compound & space group & case & method & magnetization M [μB/atom] \\
\hline
MnCo2InN & P4/mmm & +1.6% strain along [001], no Poisson relaxation & DFT (r2SCAN) & 1.06 \\
FeSnPb & Ima2 & spins ferromagnetic & HISS & 0.93 \\
Ti2Co & I4/mmm & -1.2% uniaxial strain along [110] & DFT (LDA) & 0.00 \\
VCuCd2 & P4/mmm & - & DFT-PBEsol & 0.00 \\